Calculated properties

compound, space group, case, functional, remark, result, measured
Mo2Pt4NiSi5, "Pm, No. 6", "+2% uniaxial strain along [001], other dimensions held", r²SCAN, -, density of states N(E) averaged over approximately EF ± 0.4 eV 0.437 states/eV per atom; strain energy 5.317 meV atom⁻¹; tension-positive uniaxial stress 5.718 GPa, -
Bi2Te3, -, 2D form, HSE, -, ionization potential (IP) 5.67 eV, -
MgBr2, "P6_3/mmc, No. 194", -, GGA-PBEsol, -, "theoretical direct gap Eg,dir 2.616 eV", MgBr2 (P-3m1): band gap = 8.2 eV
TbFeGe2O7, C2/m, -, PBE+U, -, heat of formation -2.48 eV/atom, -
Co3NiSi8, "Pmmm, No. 47", +1% biaxial strain in the (001) plane, GGA-PBEsol, -, strain energy 2.706 meV atom⁻¹; average in-plane stress (σxx + σyy)/2 (tensile > 0) 3.254 GPa, -
BaSrTi2O6, "Fm-3m, No. 225", +1.5% shear strain between [110] and [001], GGA-PBE, -, strain energy 1.026 meV atom⁻¹; shearing stress (τ) 1.730 GPa, -
Cd7ZnSe8, "P3m1, No. 156", +3.6% shear strain between [11-20] and [0001], GGA-PBEsol, -, directional harmonic mean hole mass ⟨1/mh*⟩⁻¹ 0.168 mₑ; strain energy 1.494 meV atom⁻¹; shearing stress (τ) 0.481 GPa, -
ScGaBi2O6, "R3, No. 146", +0.8% uniaxial strain along [11-20], GGA-PBE, -, volume 13.4 Å³ per atom, -
HfSSe, "P2/m, No. 10", +3% biaxial strain in the (100) plane, MACE-MPA-0+D3(BJ) (machine-learned potential), -, strain energy 17.66 meV atom⁻¹; average in-plane stress (σxx + σyy)/2 (tensile > 0) 3.893 GPa, -
MnCrP8, "C2, No. 5", -, PET-OMat-S (machine-learned potential), -, min. optical phonon freq. at Γ (imag. as negative) 148.7 1/cm, -
Tl2Na3Ag3Se4, "Cm, No. 8", -, GGA-PBE, -, volume 28.0 Å³ per atom, -
HfTa3, "P-6m2, No. 187", -, r²SCAN, -, density of states N(E) averaged over approximately EF ± 0.2 eV 1.312 states/eV per atom; ⟨vF⟩ 3.564 10⁵ m/s, -
CrAl5, "P6_322, No. 182", -1.5% biaxial strain in the (0001) plane, GGA-PBE, -, (0001) out-of-plane strain 0.636 %, -
MoSeTe, -, 2D form, GGA-PBEsol, -, average in-plane Young's modulus of the sheet 100.9 N/m, -
Cu2GaAlO4, "P-3m1, No. 164", "+2.4% biaxial strain in the (0001) plane, other dimensions held", SevenNet-l3i5 (machine-learned potential), -, strain energy 11.78 meV atom⁻¹; average in-plane stress (σxx + σyy)/2 (tensile > 0) 6.945 GPa, -
CdHg4S5, "Imm2, No. 44", -, Stillinger-Weber (force field), -, polycrystalline shear modulus in the Voigt-Reuss-Hill approximation 27.19 GPa; Hill Young's modulus EH 71.85 GPa; νH 0.321; polycrystalline longitudinal sound velocity 3.808 km/s; shear sound speed (polycrystalline) 1.954 km/s; Debye temperature from elastic constants 222.6 K, -
Tl4C2TeSe, "R3m, No. 160", -, r²SCAN+D3(BJ), -, heat of formation 0.79 eV/atom, -
ZnCdV2O7, "C2, No. 5", C2 order with 33% unlike pairs, r²SCAN, doubtful: it includes the strain energy of another functional's geometry, relative energy taking the C2 atomic ordering with 100% unlike-species pairs as zero 14.36 meV atom⁻¹, -
IrNi2AgAl4, P4/mmm, -, PET-OMat-S (machine-learned potential), -, heat of formation -0.52 eV/atom, -
Pb3ZrTi2O9, "Pmm2, No. 25", "+2% biaxial strain in the (001) plane, other dimensions held", GGA-PBE, -, theoretical Eg 2.20 eV, -
CPb3, "Pm, No. 6", -, PET-OMAD-S (machine-learned potential), -, volume 28.9 Å³ per atom, -
Ca3TiCAs2, "P-6m2, No. 187", -, r²SCAN, -, heat of formation -0.52 eV/atom, -
Ge9Si, R3m, +2% uniaxial strain along [11-20], LDA, -, ⟨ε⊥⟩ -0.401 %, -
Al4P3As, "Cm, No. 8", -, GFN1-xTB (tight binding), -, Debye temperature from elastic constants 438.1 K, -